PBEsol on HSE06 geometries gives F on O's site next to F on O's site in rutile TiO2 (space group P42/mnm) (charge 0, spin 1, about C2 symmetry, nucleus: Ti with 6 O at 1.87 to 2.03 Å, 2.87 Å from the atom with the most spin, mean of 2 alike) (remark: hardly checked against measurements for such a metal; the orbital term is left out, and may be large) an axial ⁴⁷Ti hyperfine coupling b (A∥ = a + 2b) of -0.80 MHz.
r2SCAN on HSE06 geometries gives Ti_Hf in ferroelectric orthorhombic hafnium(IV) oxide (charge -2, spin 1, about C1 symmetry, nucleus: Ti with 7 O at 2.15 to 2.40 Å, part of the defect and with the most spin) (remark: transition-metal guests' couplings missed their lab check; the electron may be partly the host's own; the orbital term is left out, and may be large; in a test radical the isotropic part was over 25% off the all-electron value) an axial ⁴⁷Ti hyperfine coupling b (A∥ = a + 2b) of -1.67 MHz.
PBEsol on HSE06 geometries gives O_C–Ti_Si in 4H-carborundum (4H polytype, charge +1, spin 1/2, on the hexagonal site of C and the quasi-cubic site of Si, about Cs symmetry, nucleus: Ti with 3 C at 2.00 to 2.14 Å and 1 O at 2.13 Å, part of the defect and with the most spin) (remark: transition-metal guests' couplings missed their lab check; the orbital term is left out, and may be large) an axial ⁴⁷Ti hyperfine coupling b (A∥ = a + 2b) of 10.5 MHz.